Simulation summary

We ran r²SCAN on amorphous InGaZnO with metal composition In:Ga:Zn = 1:2:1 in atomic ratio (remark: a learned potential made the glass) and found that its mean O coordination number is 3.37.